Calculations on NiCoSi in Pnma with HSE06 hybrid DFT yield a cell volume per atom of 10 Å³ per atom.